Calculated properties

4H-SiC (P63mc, hexagonal), Mg-Si pair (Mg_Si–Si_C), 4H polytype, charge +1, spin 1/2, on the hexagonal site of Si and the quasi-cubic site of C, about Cs symmetry, nucleus: Si with 3 Si at 2.30 to 2.47 Å, 2 C at 2.31 to 2.33 Å and 1 Mg at 2.46 Å, part of the defect and with the most spin / HSE06 (remark: this charge is never the stable one; the isotropic part lacks core polarization) / principal ²⁹Si hyperfine value (smallest in size): 13.8 MHz / principal ²⁹Si hyperfine value (middle in size): 79.4 MHz / principal ²⁹Si hyperfine value (largest in size): 81.3 MHz
Si, In-Co pair (In_Si–Co_i), charge 0, spin 1, about C3v symmetry, nucleus: Si with 4 Si at 2.33 to 2.39 Å and 1 Co at 2.46 Å, 2.46 Å from the atom with the most spin, mean of 3 alike / HSE06 (remark: the isotropic part lacks core polarization) / principal ²⁹Si hyperfine value (smallest in size): -4.88 MHz / principal ²⁹Si hyperfine value (middle in size): -6.26 MHz / principal ²⁹Si hyperfine value (largest in size): -7.59 MHz